Crystal  Space group  System  Method  Result
ScNbSe4  P-6m2, No. 187  +1.2% equibiaxial strain in (0001)  PBE+D3(BJ)  calculated energy gap 0.00 eV
B3 aluminum phosphide  -  [110]–[001] shear strain: +2.25%  GFN1-xTB (tight binding)  E_strain 1.634 meV/atom; shear stress 1.098 GPa
GST124 (GeSb2Te4)  R3m, No. 160  -  rVV10  V/N 32.8 A^3/atom
BaSrRu2O6  Imm2  +2% biaxial strain in the (001) plane  HSE06 hybrid DFT  calculated energy gap 0.00 eV